GaN [No. 186], Mg substituting for Ga at the I1 intrinsic stacking fault on (0001), charge -1 by PBEsol on r2SCAN geometries (remark: not checked against measurements) -> dopant segregation energy at the site closest to the fault plane, taken from the side of the polar fault with the lower dopant energy, negative values meaning segregation is favored 0.085 eV, dopant segregation energy at the most favorable site near the fault, taken from the side of the polar fault with the lower dopant energy, negative values meaning segregation is favored 0.003 eV
GaAs [No. 216], substitutional Zn on the Ga sublattice at an anti-phase boundary on (110), after sliding sideways from the ideal structure, charge -1 by r2SCAN (VASP) (remark: not checked against measurements) -> segregation energy at the site closest to the fault plane (negative = bound) 0.242 eV, minimum segregation energy among sites near the fault, negative if attractive -0.053 eV
NiAl [Pm-3m], Mn on Ni's site at the antiphase boundary on (112), with a shift of 1/2[11-1] by PBEsol on r2SCAN geometries (remark: not checked against measurements; this method finds another magnetic state) -> segregation energy at the site closest to the fault plane (negative = bound) -0.314 eV
Rh [No. 225], substitutional Ga on the Rh site at the (111) intrinsic stacking fault by RPBE on r2SCAN geometries (remark: not checked against measurements) -> segregation energy at the site closest to the fault plane (negative = bound) -0.119 eV
Si_Zr in ZrSi2(021) (Si termination, depth 4.3 Å), axes c < a < b by BEEF-vdW on rescaled rev-vdW-DF2 geometries (remark: the same calculation in rev-vdW-DF2 missed its lab check on pure metals; reference state: metastable, as a structure with a displaced host atom lies lower) -> solute segregation energy (zero at the corresponding site 4.6 Å deep, negative where this site is more stable) 0.00 eV
Cu [No. 225], Nb substituting for Cu at the unstable stacking fault for 1/2[1-10] slip on (110) by RPBE on r2SCAN geometries (remark: not checked against measurements; the reference site may not be converged) -> segregation energy at the site closest to the fault plane (negative = bound) -0.002 eV, minimum segregation energy among sites near the fault, negative if attractive -0.124 eV
ScAl3 [No. 221], substitutional Nb on the Al sublattice at an anti-phase boundary on (111), with a shift of 1/2[1-10] by RPBE on rescaled r2SCAN geometries (VASP) (remark: not checked against measurements) -> segregation energy at the site closest to the fault plane (negative = bound) -0.119 eV, minimum segregation energy among sites near the fault, negative if attractive -1.230 eV
Ir [No. 225], Ta substituting for Ir at the (111) coherent twin boundary by PBEsol on r2SCAN geometries (remark: not checked against measurements; the reference site may not be converged) -> segregation energy at the site closest to the fault plane (negative = bound) -0.107 eV, minimum segregation energy among sites near the fault, negative if attractive -0.155 eV
ZnTe [No. 216], Co substituting for Zn at the (111) coherent twin boundary, a rotation twin, charge 0 by HSE06 on r2SCAN geometries (remark: not checked against measurements) -> segregation energy at the site closest to the fault plane (negative = bound) 0.010 eV, minimum segregation energy among sites near the fault, negative if attractive 0.000 eV
W [No. 229], Sc substituting for W at the unstable stacking fault for 1/2[1-11] slip on (110) by RPBE on r2SCAN geometries (remark: not checked against measurements) -> segregation energy at the site closest to the fault plane (negative = bound) -0.232 eV
Al [No. 225], aluminum vacancy at the unstable stacking fault (USF) on (111) for a slip vector of 1/6[11-2] by RPBE on r2SCAN geometries (remark: not checked against measurements) -> segregation energy at the site closest to the fault plane (negative = bound) -0.025 eV
Ru [No. 225], substitutional Co on the Ru site at the (111) intrinsic stacking fault by PBEsol on r2SCAN geometries (remark: not checked against measurements; this method finds another magnetic state) -> segregation energy at the site closest to the fault plane (negative = bound) 0.063 eV, minimum segregation energy among sites near the fault, negative if attractive -0.011 eV